Calculated properties

We ran PBEsol on HSE06 geometries on a defect pair of substitutional F on the O site and substitutional C on the O site in monoclinic HfO2 (space group P2_1/c, No. 14) (charge 0, spin 1/2, on the O site with 4 Hf at a mean 2.20 Å and the O site with 3 Hf at a mean 2.08 Å, about C1 symmetry, nucleus: O with 4 Hf at 2.13 to 2.27 Å, 2.75 Å from the atom with the most spin) (remark: this charge is never the stable one) and found that its isotropic ¹⁷O hyperfine constant A_iso is -11.0 MHz, its ¹⁷O dipolar hyperfine coupling T (A∥ = a_iso + 2T) is -6.88 MHz and its net unpaired spin inside the atomic Voronoi polyhedron is 0.046 electrons. We ran r2SCAN on HSE06 geometries on Hf on Si's site next to interstitial O in alpha-quartz SiO2 (space group P3221) (charge -1, spin 1/2, about C1 symmetry, nucleus: O with 1 Si at 1.79 Å, 1 Hf at 2.04 Å and 1 O at 2.05 Å, part of the defect and with the most spin) (remark: in a test radical the isotropic part was over 25% off the all-electron value) and found that its isotropic ¹⁷O hyperfine constant A_iso is -64.0 MHz and its ¹⁷O dipolar hyperfine coupling T (A∥ = a_iso + 2T) is -93.3 MHz. We ran DD-PBE0 on HSE06 geometries on a defect pair of the O self-interstitial and substitutional C on the Al site in α-Al2O3 (space group R-3c, No. 167) (charge +2, spin 1/2, about C1 symmetry, nucleus: O with 4 Al at 1.84 to 2.10 Å, 2.27 Å from the atom with the most spin) and found that its isotropic ¹⁷O hyperfine constant A_iso is -27.7 MHz, its ¹⁷O dipolar hyperfine coupling T (A∥ = a_iso + 2T) is -14.4 MHz, its ¹⁷O quadrupole coupling constant is 2.57 MHz and its net unpaired spin inside the atomic Voronoi polyhedron is 0.079 electrons.